Within r2SCAN-D4/SMD//B3LYP-D4, the aqueous cleavage of the Ge-H bond of GeF3-H by HF2⁻ (3 further explicit waters, etchant at 1 mol/L, associative path) (remark: this method missed its lab check; no saddle was found, so a constrained structure stands in for it; in ωB97M-V/SMD it lies below a neighboring minimum, so is no barrier from that side) is found to have a Gibbs energy of the first transition state relative to the separated reactants (Ge-F forms, 25 °C) of 29.3 kJ/mol.

Within PBEsol ΔSCF on r2SCAN+rVV10 geometries, an S atom (in C2H5S; bonded to C, and to Si of the surface; accepting an H bond from O) of reacted EtSH (split into C2H5S (on Si) and H (on O)) on dried a-SiO2 with strained, exposed Si atoms and 1.4 free OH groups per nm² (areal coverage of 0.69 per square nanometer) (remark: its lab check passed, but had no case like this; one small patch, and a learned potential made the glass; the surface is metastable, as it has a lower form; other products may be lower) is found to have a core-level S 2p3/2 binding energy (from the vacuum level of the adsorbate-free surface, calibrated to one measured line) of 168.32 eV.

Within ωB97M-V/SMD//B3LYP-D4, the aqueous cleavage of the Si-H bond of SiH3-H by HF (3 further explicit waters, etchant at 1 mol/L, associative path) (remark: this method missed its lab check; the change with temperature is unreliable) is found to have a Gibbs energy barrier at 80 °C (largest rise from the reactants or any minimum reached first) of 91.1 kJ/mol and a log10 of the Eyring rate per bond in s⁻¹ (80 °C, 1 mol/L of etchant) of -0.6.

SiOCH3 adsorbed on Si-terminated NbSi2(10-12) was studied in RPBE//rev-vdW-DF2 (remark: the same calculation in rev-vdW-DF2 missed its lab check), where its formation energy (against CH4(g), H2O(g), SiH4(g) and H2(g)) equals 0.20 eV.